Computed values

- CsAg$_3$Cl$_4$ in Pm$\bar{3}$m: PBEsol volume 26 Å³/atom
- ordered Ta$_{0.5}$Nb$_{0.5}$N (11$\bar{2}$0) surface in P$\bar{6}$m2, film thickness 4.5 Å: PBE density of states within about 0.2 eV of the Fermi level 0.706 states/eV per atom
- rutile CrO2 in P42/mnm: PBE magnetic moment 0.7 μB/atom [measured: saturation moment per atom = 0.69 μB (low-temperature saturation value)]
- ordered MgS$_{0.6}$Se$_{0.4}$ (0 1 0) surface in Cm, film thickness 8.2 Å: PBE electron affinity 3.3 eV
- InGaAlP$_3$ (0 1 0) surface in Imm2, film thickness 8.0 Å: PBEsol electron affinity 4.2 eV
- HfTiN2 in P4/mmm, neutral H interstitial, 32-atom cell, from the pure elements: PBE formation energy 1.8 eV
- RbNaHI in P4mm, Te substituting for I, 12.5% Te: PBE lattice constant a 4.325 Å, lattice constant c 7.463 Å, mean distance from the doped site to its 4 nearest neighbours 3.208 Å, change in volume per atom -0.185 %
- AlB2-type yttrium diboride, $\mathrm{N_{B}}$ defect, (0001)-oriented, in-plane biaxial strain of -1%, 1 of 16 sites doped: PBE lattice constant a 3.263 Å, lattice constant c 3.861 Å, mean distance from the doped site to its 3 nearest neighbours 1.993 Å, change in volume per atom -0.347 %
- TaVH (0 1 0) surface in Cm, film thickness 4.8 Å: PBEsol surface energy 2.9 J/m2
- half-Heusler ZrCoBi (1 1 0) surface, film thickness 8.7 Å: SevenNet-0 (machine-learned potential) surface energy 1.1 J/m2
- ordered Si$_{0.5}$Ge$_{0.5}$ (1 0 0) surface in C2/c, H-terminated 9.6 Å slab: AM05 electron affinity 3.4 eV
- lithium tantalate (0 1 0) surface in Cmcm, film thickness 7.5 Å: PBEsol mean distance to the nearest neighbour 1.853 Å, distance between the film's outermost nuclei 6.015 Å, shortest distance between two atoms 1.778 Å